First-principles data

HSE gives NaAgP$_2$S$_6$ (P1) a cell volume per atom of 24 Å³/atom. r²SCAN+rVV10 gives CsCuBr$_3$ (C222$_1$) a theoretical density of 4.86 g cm⁻³, a signed distance to the hull of all other phases (positive above) of 10 meV/atom and a crystal binding energy relative to isolated atoms of 2.96 eV atom⁻¹. r²SCAN+rVV10 gives CaSb$_2$O$_4$ (C2/m) a cell volume per atom of 16 Å³/atom. r²SCAN predicts that Na$_2$CN$_2$ (C2/m) has a shear elastic modulus of 24 GPa and a tensile modulus of 61 GPa.